DFT results

compound & space group & case & functional & remark & average nearest-neighbor outward relaxation at the defect site [Å] & max. displacement of host atoms [Å] \\
\hline
Hf4Zr3C7 & R-3m & neutral C vacancy (site 4 of 4), 42-atom cell & r²SCAN & - & 0.109 & 0.111 \\
Ga8P3As5 & R3m & neutral antisite P on the Ga sublattice (P_{Ga}) (site 5 of 8), cell size N_atoms = 48 & r²SCAN & - & 0.055 & 0.094 \\
PdZn5 & P-62m & neutral Zn vacancy (next to 2 Pd and 10 Zn), 36-atom cell & r²SCAN & - & -0.046 & 0.090 \\
RhPt & P4/nmm & neutral Pt vacancy, 32-atom cell & r²SCAN & - & -0.058 & 0.074 \\
WCr4Al & F-43m & neutral W-on-Cr antisite, 24-atom cell & r²SCAN & - & 0.060 & 0.063 \\
LiGaAs2O7 & C2 & neutral O vacancy (site 1 of 4), 33-atom cell & r²SCAN & - & -0.208 & 0.257 \\
BaAg2Sn3 & P6/mmm & neutral Ba vacancy, 36-atom cell & r²SCAN & - & -0.149 & 0.761 \\
cubic Hf3N4 & - & neutral N vacancy (V_{N}), cell size N_atoms = 28 & r²SCAN & - & 0.003 & 0.109 \\
Pt6PdSn & P4/mmm & neutral Sn-on-Pt antisite (next to 4 Pd and 8 Pt), 32-atom cell & r²SCAN & - & 0.011 & 0.024 \\
Zr3S4Te2 & P3m1 & neutral Zr vacancy (site 2 of 3), 36-atom cell & r2SCAN+D3(BJ) & doubtful: the cell, or its vacuum, may be too small for this result & -0.060 & 0.419 \\
NiNbZrP & P2_1/m & neutral antisite Ni on the Zr sublattice (Ni_{Zr}), cell size N_atoms = 32 & r²SCAN & - & -0.064 & 0.192 \\
CrNi3 & P63/mmc & neutral Cr vacancy, 24-atom cell & r²SCAN & - & -0.027 & 0.038 \\
MgLaCuGa & F-43m & neutral Ga vacancy, 32-atom cell & r²SCAN & - & -0.011 & 0.095 \\
BaBi4O6Br2 & I4/mmm & neutral O vacancy (next to 4 Bi), 26-atom cell & r2SCAN+D3(BJ) & - & -0.017 & 0.296 \\
GaNi4Sc & Cmmm & neutral Sc vacancy (V_{Sc}), cell size N_atoms = 36 & r²SCAN & - & -0.007 & 0.159 \\
W2TaS4Se2 & Cm & neutral S vacancy (V_{S}) (site 2 of 4), cell size N_atoms = 27 & r2SCAN+D3(BJ) & - & -0.046 & 0.127 \\